Pd8GeP2 in C2/m
functional: r2SCAN meta-GGA
average Bader volume per Pd atom: 15.4 Å³
average Bader volume per Ge atom: 13.2 Å³
average Bader volume per P atom: 12.4 Å³

Rb2Ag2CaBr6 in C2/m
functional: r²SCAN+rVV10
average Bader volume per Rb atom: 30.5 Å³
average Bader volume per Ag atom: 23.8 Å³
average Bader volume per Ca atom: 13.7 Å³
average Bader volume per Br atom: 40.7 Å³

Ba4GaAs4 in P4_2/nmc
functional: r²SCAN+rVV10
average Bader volume per Ba atom: 29.7 Å³
average Bader volume per Ga atom: 15.5 Å³
average Bader volume per As atom: 41.6 Å³

Hf2NbGe2 in P4/mbm
functional: r2SCAN meta-GGA
average Bader volume per Hf atom: 15.0 Å³
average Bader volume per Nb atom: 19.0 Å³
average Bader volume per Ge atom: 20.5 Å³

CsCu2TcBr8 in C2/m
functional: r²SCAN+U+rVV10
average Bader volume per Cs atom: 40.0 Å³
average Bader volume per Cu atom: 15.1 Å³
average Bader volume per Tc atom: 13.9 Å³
average Bader volume per Br atom: 33.1 Å³

C14H14O4 in P-1
functional: r²SCAN+rVV10
average Bader volume per C atom: 9.2 Å³
average Bader volume per H atom: 5.8 Å³
average Bader volume per O atom: 15.7 Å³

BaSrMgAg in Amm2
functional: r2SCAN meta-GGA
average Bader volume per Ba atom: 36.9 Å³
average Bader volume per Sr atom: 28.6 Å³
average Bader volume per Mg atom: 36.7 Å³
average Bader volume per Ag atom: 51.4 Å³

NaGaF4 in Pbcn
functional: r2SCAN meta-GGA
average Bader volume per Na atom: 8.3 Å³
average Bader volume per Ga atom: 6.5 Å³
average Bader volume per F atom: 14.6 Å³